Computed values

## Zr3IrCoNiAl3 (P-62c, hexagonal)
r2SCAN results
density: 7.534 g/cm³
mean distance to the nearest neighbour: 2.595 Å
lattice constant a: 7.036 Å
lattice constant c: 6.832 Å